DFT results

Si₂GeN₄ (space group P2₁/m), C replacing N (C_N) (site 4 of 4), 1 in 16 by HSE06@PBE → calculated widest DOS gap near the Fermi level E_F 2.432 eV, calculated highest occupied to lowest unoccupied eigenvalue gap 1.943 eV, net spin magnetisation per cell 1 μB, largest local magnetic moment (spin contribution) 0.225 μB
W₂Cr₂P₃N (space group P3m1) by r2SCAN meta-GGA → magnetic moment 0.45 μ_B/atom
Rb₂K₃Ba₃ (space group Pmma), neutral Rb vacancy (V_Rb) (14-fold site), 32-atom cell by GGA-PBEsol → mean outward relaxation of the nearest neighbours around the defect -0.087 Å, largest host-atom relaxation distance 0.641 Å
In2AlPAs2 (space group Cm), (010) surface, 8.4 Å film by r2SCAN meta-GGA (remark: doubtful: it includes the strain energy of another functional's geometry) → surface formation energy 0.69 J m⁻²